Calculated properties

Q: What does ωB97M-V/SMD//B3LYP-D4 give for the reaction HF + SiF₃(OSiH₃) → SiF₄ + SiH₃(OH) in aqueous solution (undissociated molecules at 1 mol/L in pure water, no explicit solvent) (remark: checked against only a few measurements; the continuum hydrates HF too weakly)?
A: The Gibbs energy of reaction at 25 °C is -10.3 kJ/mol and the electronic energy of reaction is -5.2 kJ/mol.